Calculated properties

| formula | case | theory | remark | migration barrier of the pair of substitutional Ru and a vacancy on Cu sites (along [-101]) [eV] | migration barrier of the pair of substitutional Ru and a vacancy on Cu sites (along [1-21]) [eV] | migration barrier of the Ru interstitial or interstitialcy (along [-101]) [eV] | migration barrier of the Ru interstitial or interstitialcy (along [1-21]) [eV] |
|---|---|---|---|---|---|---|---|
| Ru diffusion along the coincidence interface of Cu(111) with two sheets of graphene | matched at 12:13 surface cells, rotated by 16.1°, graphene strained by -1.5% and -1.5% | r2SCAN+rVV10 | the same calculation in r2SCAN missed its lab check; an idealized interface | 1.09 | 1.09 | 1.07 | 1.07 |